Computed values

Sc-Mg-Au compound ScMgAu2 (Fm-3m, cubic)
functional: DFT (r2SCAN)
mean energy of a set of vacancies: 1.22 eV

Sc-Hf-Re-Al compound Sc2Hf4Re9Al3 (R-3m, rhombohedral)
functional: DFT (r2SCAN)
mean energy of a set of vacancies: 3.43 eV